1. PtTl2F6 (Fm-3m, no. 225): vdW-DF2 energy of formation -1.95 eV per atom
2. Ga2In5N7 (I-4m2, no. 119): r2SCAN meta-GGA energy of formation -0.20 eV per atom
3. NaCsS (P-6m2, no. 187): r2SCAN meta-GGA energy of formation -1.21 eV per atom
4. Li2PbGeTe3Se (Cm): MACE-MPA-0 (machine-learned potential) energy of formation -0.55 eV per atom
5. AuAgCs3Cl2Br3 (I4mm, no. 107): DFT (PBEsol) energy of formation -1.24 eV per atom
6. ZnHg2MgTe4 (I-42m, no. 121): HSE06 hybrid DFT energy of formation -0.55 eV per atom
7. RhV (Cmcm, no. 63): MACE-MPA-0 (machine-learned potential) energy of formation -0.37 eV per atom
8. Mo3NbS2Se6 (P3m1, no. 156): DFT-LDA energy of formation -0.83 eV per atom
9. PdZrSi2 (R-3m, no. 166): MS2 energy of formation -0.55 eV per atom
10. InPt2Mg (I4/mmm, no. 139): SCAN+rVV10 energy of formation -0.82 eV per atom
11. Cu4ZrMg (F-43m, no. 216): DFT (PBEsol) energy of formation -0.16 eV per atom
12. NbYSr2O6 (C2/m, no. 12): vdW-DF-cx (remark: doubtful: it includes the strain energy of another functional's geometry) energy of formation -3.42 eV per atom
13. Cu3AuN (Pm-3m): PET-OMAD-S (machine-learned potential) energy of formation 0.13 eV per atom
14. Au2KCs3As2 (Pm, no. 6): r2SCAN meta-GGA energy of formation -0.61 eV per atom
15. ZnLa2Ca2 (Cmcm, no. 63): SevenNet-0 (machine-learned potential) energy of formation -0.07 eV per atom
16. CsRbCa2Sb2 (P4mm): PET-MAD-S 1.6 (machine-learned potential) energy of formation -1.02 eV per atom